Janus SnSSe (space group P3m1, no. 156) (under 3 GPa pressure) was studied in PBE+D3(BJ), where its ΔV/V0 equals -7.250 %.
Within PBEsol, HfTiO4 (space group R-3m) (at 10 GPa) is found to have a ΔV/V0 of -3.410 %.
Sc2GaAlO6 (space group P-6m2) (at 4 GPa) was studied in LDA, where its ΔV/V0 equals -1.798 %.
Within PBEsol, Al1 O3 Sc1 (space group R-3c, no. 167) (under 20 GPa pressure) is found to have a ΔV/V0 of -8.024 %.
O6 Pb1 Sn1 Sr2 (space group P4/mmm, no. 123) (under 2 GPa pressure) was studied in PBE, where its ΔV/V0 equals -1.570 %.
Within PBE, Ba2LaTaO6 (space group R-3) (at 16 GPa) is found to have a ΔV/V0 of -10.06 %.
Within PBE, Ag1 Cu2 In2 Ni1 (space group P-6m2, no. 187) (under 4.5 GPa pressure) is found to have a ΔV/V0 of -3.914 %.
Cu1 Mn2 S4 Sc1 (space group P4/mmm, no. 123) (under 8 GPa pressure) was studied in PBE, where its ΔV/V0 equals -8.119 %.
O1 Zn1 (under 20 GPa pressure) was studied in PBE, where its ΔV/V0 equals -11.18 %.
Within PBEsol, Br6 Cs1 Na1 Pb2 (space group P4/mmm, no. 123) (under 2 GPa pressure) is found to have a ΔV/V0 of -7.790 %.
Within PBEsol, Co3 Ge1 Ir1 Si3 (space group R3, no. 146) (under 7.5 GPa pressure) is found to have a ΔV/V0 of -2.917 %.
Mo2 S7 Se1 W2 (space group P3m1, no. 156) (under 2 GPa pressure) was studied in r²SCAN+D3(BJ), where its ΔV/V0 equals -3.565 %.
Within PBE, InAlTe3 (space group P63/mmc) (at 6 GPa) is found to have a ΔV/V0 of -10.47 %.
Within PBEsol, Li2SnWO6 (space group P4/m) (at 2.5 GPa) is found to have a ΔV/V0 of -1.619 %.
Within PBE, In2 N2 S2 Zr1 (space group P-6m2, no. 187) (under 8 GPa pressure) is found to have a ΔV/V0 of -6.270 %.
GaSb (space group P4/mmm) (at 1.5 GPa) was studied in PBEsol, where its ΔV/V0 equals -2.460 %.
Within PBE, CoBC (space group P-6m2) (at 1.5 GPa) is found to have a ΔV/V0 of -0.766 %.
P1 Pb1 Sb1 Zn2 (space group P4mm, no. 99) (under 4 GPa pressure) was studied in r2SCAN, where its ΔV/V0 equals -7.653 %.
Within PBE, ordered Mg₀.₆Zn₀.₄O (space group R-3m, no. 166) (under 8 GPa pressure) is found to have a ΔV/V0 of -4.560 %.
Within PBEsol, LiTi8O13 (space group R-3) (at 8 GPa) is found to have a ΔV/V0 of -4.207 %.
Within PBE+D3(BJ), Bi2 I2 P2 Sn1 (space group R3m, no. 160) (under 1.5 GPa pressure) is found to have a ΔV/V0 of -3.544 %.
Ba2 O6 Pb1 Ti1 (space group P4/mmm, no. 123) (under 5 GPa pressure) was studied in PBE, where its ΔV/V0 equals -3.619 %.
ordered ZnS₀.₅Se₀.₅ (space group R3m, no. 160) (under 2 GPa pressure) was studied in PBEsol, where its ΔV/V0 equals -2.570 %.
Ge1 O8 Si2 Zr1 (space group P3, no. 143) (under 4 GPa pressure) was studied in r2SCAN, where its ΔV/V0 equals -10.80 %.
Within PBE, C3 Hf2 N1 Ti2 (space group R3m, no. 160) (under 6 GPa pressure) is found to have a ΔV/V0 of -2.315 %.
Within PBEsol, ordered Mg₀.₅Zn₀.₅O (space group R3m, no. 160) (under 2 GPa pressure) is found to have a ΔV/V0 of -1.443 %.
Ca1 Li2 O4 Si1 (space group I-42m, no. 121) (under 7.5 GPa pressure) was studied in PBEsol, where its ΔV/V0 equals -6.574 %.
Within PBEsol, Cu1 Ti1 (space group P-6m2, no. 187) (under 2.5 GPa pressure) is found to have a ΔV/V0 of -1.950 %.
Within r2SCAN, Al1 O6 Sr2 Ta1 (space group P4/mmm, no. 123) (under 8 GPa pressure) is found to have a ΔV/V0 of -3.866 %.
O4 Ta1 Y1 (space group P-4m2, no. 115) (under 12 GPa pressure) was studied in PBE, where its ΔV/V0 equals -6.056 %.
Within rev-vdW-DF2, C5 Ge1 Si6 (space group P3m1, no. 156) (under 4.5 GPa pressure) is found to have a ΔV/V0 of -3.142 %.
Within r2SCAN, CdSc2SnO6 (space group P-6m2) (at 9 GPa) is found to have a ΔV/V0 of -5.771 %.